Formula; System; Functional; Remark; Result
reaction RuCp2* → Ru(cyclo[CCHCHCHCH])(Cp)* + H* on Ru(0001) precovered with 7.5 NH per nm²; simulation cell of 1.59 nm² in the surface plane; RPBE//rev-vdW-DF2; the reactant is unbound in this method, so this means little; forward activation barrier from the adsorbed reactant 1.23 eV
loss of one H atom from adsorbed CH2CH to the Mo(111) surface, leaving CH2C* and H*; -; r2SCAN+rVV10//rev-vdW-DF2; the same calculation in rev-vdW-DF2 missed its lab check; forward activation barrier from the adsorbed reactant 0.33 eV
decomposition of adsorbed Al(CH3CH(CH3)O)I2 to adsorbed AlI2 and CH3CH(CH3)O on aluminum-terminated Al3Ti(110); -; RPBE//rev-vdW-DF2; -; "forward activation barrier from the adsorbed reactant 0.79 eV; transition-state energy relative to the gas-phase reactant -0.75 eV"
the reaction Rh(C2H4)2(Cp)* → Rh(cyclo[CCHCHCHCH])(C2H4)2* + H* on Rh(111) precovered with 5.7 NH per nm²; 1.57 nm² cell; rev-vdW-DF2; this method missed its lab check on clean surfaces' barriers; forward activation barrier from the adsorbed reactant 0.83 eV
the reaction chd* → cyclo[CH2CHCHCHCHCH]* + H* on Si-terminated Mo5Si3(110); chd: 1,3-cyclohexadiene; rev-vdW-DF2; "this method missed its lab check; the barrier may be too low, as DFT didn't follow the whole path"; "forward activation barrier from the adsorbed reactant 1.01 eV; transition-state energy relative to the gas-phase reactant -0.83 eV"
the reaction CH3O* → HCHO* + H* on Ru/Si-terminated CsCl-type RuSi(110); -; rev-vdW-DF2; this method missed its lab check; forward activation barrier from the adsorbed reactant 1.05 eV
Al(CH3CH(CH2)CH3)2(Cp)* → Al(CH3CH(CH2)CH3)(Cp)* + CH3CH(CH2)CH3* on the Al/Ir-terminated IrAl(110) surface; -; optB88-vdW//rev-vdW-DF2; the same calculation in rev-vdW-DF2 missed its lab check; "forward activation barrier from the adsorbed reactant 0.50 eV; transition-state energy relative to the gas-phase reactant -2.50 eV"
cyclo[CH(SiH3)CHCHCHCH](ads) → Cp(ads) + SiH3(ads) on the Si-terminated (111) surface of C54-TiSi2; -; rev-vdW-DF2; this method missed its lab check; "forward activation barrier from the adsorbed reactant 0.38 eV; transition-state energy relative to the gas-phase reactant -0.27 eV"
the reaction CHCH2OH* → CCH2OH* + H* on Ir(111); -; RPBE//rev-vdW-DF2; -; forward activation barrier from the adsorbed reactant 0.28 eV
Mo(NH2)Cl2* → Mo(NH)Cl2* + H* on the Mo/N-terminated β-Mo2N(001) surface; -; optB88-vdW//rev-vdW-DF2; the same calculation in rev-vdW-DF2 missed its lab check; forward activation barrier from the adsorbed reactant 1.65 eV
the reaction CH3NCH* → CH2NCH* + H* on Al-terminated θ-CuAl2(001); -; rev-vdW-DF2; this method missed its lab check; forward activation barrier from the adsorbed reactant 0.90 eV
Si(CH3)3* → Si(CH3)2* + CH3* on Cu(111); -; RPBE//rev-vdW-DF2; only an estimate, as no saddle converged; forward activation barrier from the adsorbed reactant 1.24 eV
CH4* dissociation to CH3* + H* on the NiAl(110) surface exposing both Al and Ni; -; rev-vdW-DF2; this method missed its lab check; "forward activation barrier from the adsorbed reactant 1.36 eV; transition-state energy relative to the gas-phase reactant 1.25 eV"
elementary step *ScI3 → *ScI2 + *I over Sc/Si-terminated ScSi(010) (lattice parameters ordered c < a < b); -; r2SCAN+rVV10//rev-vdW-DF2; the same calculation in rev-vdW-DF2 missed its lab check; "forward activation barrier from the adsorbed reactant 0.64 eV; transition-state energy relative to the gas-phase reactant -3.79 eV"
loss of one O atom from adsorbed CH2CO to the W(110) surface, leaving CH2C* and O*; -; r2SCAN+rVV10//rev-vdW-DF2; the same calculation in rev-vdW-DF2 missed its lab check; "forward activation barrier from the adsorbed reactant 0.38 eV; transition-state energy relative to the gas-phase reactant -2.93 eV"
reaction Ti(NH)* → Ti* + NH* on N/Ti-terminated TiN(100); -; optB88-vdW//rev-vdW-DF2; the same calculation in rev-vdW-DF2 missed its lab check; forward activation barrier from the adsorbed reactant 2.17 eV
the reaction Co(CH2CHCH2)(CO)* → Co(CO)* + CH2CHCH2* on Co(0001); -; RPBE//rev-vdW-DF2; DFT didn't follow the whole path; forward activation barrier from the adsorbed reactant 0.78 eV
the reaction CH3C(CH3)NCCHN* → CH3C(CH2)NCCHN* + H* on Al/Co-terminated CoAl(110); -; optB88-vdW//rev-vdW-DF2; the same calculation in rev-vdW-DF2 missed its lab check; forward activation barrier from the adsorbed reactant 0.94 eV
SiFI_ad → SiI_ad + F_ad on IrSi (011) (Si-terminated, axes b < a < c); -; optB88-vdW//rev-vdW-DF2; the same calculation in rev-vdW-DF2 missed its lab check; forward activation barrier from the adsorbed reactant 0.51 eV
loss of one H atom from adsorbed CH3C(CH2)NCCH3 to the surface, forming CH3C(CH)NCCH3* and H*, on Si-terminated CoSi2(111); -; optB88-vdW//rev-vdW-DF2; the same calculation in rev-vdW-DF2 missed its lab check; forward activation barrier from the adsorbed reactant 0.51 eV
CHOH* dissociation to COH* + H* on the NiSi(111) surface exposing both Ni and Si; -; r2SCAN+rVV10//rev-vdW-DF2; the same calculation in rev-vdW-DF2 missed its lab check; forward activation barrier from the adsorbed reactant 1.13 eV
SiH3I_ad → SiH3_ad + I_ad on PtSi (011) (Si-terminated, axes b < a < c); -; r2SCAN+rVV10//rev-vdW-DF2; the same calculation in rev-vdW-DF2 missed its lab check; "forward activation barrier from the adsorbed reactant 0.10 eV; transition-state energy relative to the gas-phase reactant -0.44 eV"
step Al(acac)(CH3)_ads → Al(CH3)_ads + acac_ads on the Al/Sc-terminated Al3Sc(111) slab; acac: acetylacetonate; optB88-vdW//rev-vdW-DF2; "the same calculation in rev-vdW-DF2 missed its lab check; DFT didn't follow the whole path"; forward activation barrier from the adsorbed reactant 0.51 eV
loss of one H atom from adsorbed CH2CHCHC to the surface, forming CHCHCHC* and H*, on Si-terminated Mo3Si(110); -; r2SCAN+rVV10//rev-vdW-DF2; the same calculation in rev-vdW-DF2 missed its lab check; forward activation barrier from the adsorbed reactant 0.83 eV